Calculated properties

Crystal & Symmetry & System & Method & Density of states within about 0.4 eV of the Fermi level [states/eV per atom] \\
\hline
Ge2SiC & Cm, no. 8 & point defect Ga_Ge (next to 3 C and 1 Ge), with 12.5% gallium & DFT (PBEsol) & 0.150 \\
Ga3NPAs & P3m1, no. 156 & point defect Se_P, 1 in every 4 substituted & PBE+D3(BJ) & 0.083 \\
ordered TiGe0.5Si1.5 & P2, no. 3 & - & DFT (PBEsol) & 0.358 \\
ScTaC2 & R-3m & - & DFT (PBE) & 0.161 \\
Ti5C2N3 & I4/mmm, no. 139 & point defect Hf_Ti (next to 2 C and 4 N), with 10% hafnium & DFT (PBE) & 0.339 \\
TaMoSSe3 & P3m1, no. 156 & point defect Cl_Se (site 1 of 3), 16.7% Cl doping, +1% biaxial strain in the (0001) plane & PBE+D3(BJ) & 0.190 \\
InPbTe2 & R-3m, no. 166 & point defect Cl_Te, with 7.14% chlorine & DFT-LDA & 0.413 \\
TaNb5C6 & P-6, no. 174 & - & r²SCAN+rVV10 & 0.488 \\
simple cubic germanium & - & point defect Ge_i[0], 32 atoms per supercell & r2SCAN meta-GGA & 0.400 \\
TaMoS3Se & P3m1, no. 156 & - & RPBE & 0.350 \\
ZrTi2N3 & P2/m, no. 10 & - & DFT (PBEsol) & 0.397 \\
aurostibite (gold diantimonide) & - & point defect Sn_Sb, with 12.5% tin & DFT (PBEsol) & 0.403 \\
beta-tin Si & I41/amd & - & GFN1-xTB (tight binding) & 0.531 \\
ordered Sn0.25Ge0.75 & P63mc, no. 186 & - & DFT (PBEsol) & 0.106 \\
Ba6GaBiO2 & P4/mmm, no. 123 & - & r²SCAN+rVV10 & 0.388 \\
InGaScSb3 & I4mm, no. 107 & - & DFT (PBEsol) & 0.468 \\